Compound, Space group, Method, Result
tetragonal ZrCu2Ga2, I4/mmm, DFT (r2SCAN), unscreened plasma energy of free electrons 5.59 eV; least unscreened plasma energy over polarisations 5.24 eV; lowest plasmon 15.56 eV; plasmonic quality −ε1/ε2 at 633 nm 0.02; sunlight absorbed by an opaque piece 43 %; daylight through a 10 nm film 33 %
ScAuGa2, P4/mmm, DFT (r2SCAN), unscreened plasma energy of free electrons 6.53 eV; least unscreened plasma energy over polarisations 6.09 eV; lowest plasmon 14.02 eV; plasmonic quality −ε1/ε2 at 633 nm 0.15; sunlight absorbed by an opaque piece 35 %; daylight through a 10 nm film 19 %
tetragonal Pd4AuZn5, P4/mmm, DFT (r2SCAN), unscreened plasma energy of free electrons 6.99 eV; least unscreened plasma energy over polarisations 6.39 eV; plasmonic quality −ε1/ε2 at 633 nm 1.3; sunlight absorbed by an opaque piece 27 %; daylight through a 10 nm film 45 %; width of hyperbolic range 0.00 eV
Mg2PtZn, Pmmn, DFT (r2SCAN), unscreened plasma energy of free electrons 7.22 eV; least unscreened plasma energy over polarisations 6.70 eV; lowest plasmon 12.25 eV; plasmonic quality −ε1/ε2 at 633 nm 1.2; sunlight absorbed by an opaque piece 23 %; daylight through a 10 nm film 28 %
PdPt4Zn5, P4/mmm, DFT (r2SCAN), unscreened plasma energy of free electrons 7.21 eV; least unscreened plasma energy over polarisations 6.64 eV; lowest plasmon 16.16 eV; plasmonic quality −ε1/ε2 at 633 nm 0.39; sunlight absorbed by an opaque piece 34 %; daylight through a 10 nm film 32 %
Ca2CuSi3, Fmmm, DFT (r2SCAN), unscreened plasma energy of free electrons 2.04 eV; least unscreened plasma energy over polarisations 1.60 eV; lowest plasmon 14.17 eV; sunlight absorbed by an opaque piece 58 %; daylight through a 10 nm film 27 %; width of hyperbolic range 0.00 eV
hexagonal YRhSn, P-62m, DFT (r2SCAN), unscreened plasma energy of free electrons 3.37 eV; least unscreened plasma energy over polarisations 2.81 eV; lowest plasmon 14.49 eV; sunlight absorbed by an opaque piece 50 %; daylight through a 10 nm film 24 %; width of hyperbolic range 0.00 eV
orthorhombic TmNiGa4, Cmcm, DFT (r2SCAN), unscreened plasma energy of free electrons 4.90 eV; least unscreened plasma energy over polarisations 3.68 eV; lowest plasmon 14.77 eV; plasmonic quality −ε1/ε2 at 633 nm 0.11; sunlight absorbed by an opaque piece 35 %; daylight through a 10 nm film 16 %